First-principles data

monoclinic potassium hexabromotellurate, (1 0 2̄) face by r2SCAN+rVV10 -> surface energy per unit area 0.15 J m-2